Simulation summary

Compound, Case, Method, Remark, Result
amorphous indium gallium zinc oxide with an atomic ratio of In:Ga:Zn = 2:2:1, "O atom (of a hydroxyl; neighbours Ga at 2.01 Å (which has 5 O), In at 2.21 Å (7 O), In at 2.46 Å (6 O); H at 0.971 Å; 0.97 Å from the defect) at interstitial H (charge -1; as a hydroxyl; nearest metals Ga at 2.7 Å, Zn at 2.7 Å, In at 2.9 Å, In at 2.9 Å and In at 3.1 Å)", r²SCAN, "such values missed their lab check; a learned potential made the glass; metals trap two of the electrons, and in HSE06 such forms are almost never as stable as charge +1", ¹⁷O quadrupolar coupling constant C_Q -6.84 MHz; asymmetry parameter η of the electric field gradient tensor 0.54
amorphous InGaZnO4 of low density (5.53 g/cm³), "O atom (bonded to 1 In, 2 Ga and 1 Zn; 3.29 Å from the defect) at an O vacancy (charge 0; the missing O was bonded to 2 In, 1 Ga and 1 Zn; nearest metals Zn at 1.5 Å, Ga at 1.6 Å, In at 2.3 Å, In at 2.6 Å and Zn at 3.8 Å)", LAK on r²SCAN geometries, "such values missed their lab check; a learned potential made the glass; the sign means little, as η is near 1", ¹⁷O quadrupolar coupling constant C_Q -2.62 MHz